According to PET-OMat-S (machine-learned potential), Hf₃Pt (Cmcm, orthorhombic) has a bulk elastic modulus of 127 GPa.
According to MACE-MPA-0 (machine-learned potential), fluorite titania has a bulk elastic modulus of 234 GPa. When TiO2 (rutile, P42/mnm) is measured, the bulk modulus is 216 GPa (isothermal).
According to rev-vdW-DF2, Sc₂CI₂ (P3̄m1, trigonal) has a bulk elastic modulus of 42 GPa.
According to rev-vdW-DF2, SnSSe (P2) (remark: doubtful: it relaxed to a cell whose proportions differ from the given one's by over 8%) has a bulk elastic modulus of 24 GPa.
At the PBEsol level, Sc2MnAuC (P4/mmm) (remark: not the ground state) shows a bulk elastic modulus of 80 GPa.
At the PET-OMAD-S (machine-learned potential) level, W₂Ta₃C₅ (R3̄m, rhombohedral) shows a bulk elastic modulus of 328 GPa.
At the PET-OMat-S (machine-learned potential) level, Mo₃Ru₂Ni (P6̄m2, hexagonal) shows a bulk elastic modulus of 234 GPa.
At the r²SCAN level, Zr3Zn4Si2 (P-62m) shows a bulk elastic modulus of 126 GPa.
According to GAM, Al₃MoRu₂ (P4/mmm, tetragonal) (with the lattice vectors of Ti₃MoRu₂) has a bulk elastic modulus of 141 GPa.
According to PET-OMat-S (machine-learned potential), FePtNi3 (Imm2) has a bulk elastic modulus of 199 GPa.
At the HISS level, Ta₆WPd (I4/mmm, tetragonal) shows a bulk elastic modulus of 232 GPa.
According to BEEF-vdW, HfTaAl (P63/mmc) has a bulk elastic modulus of 146 GPa.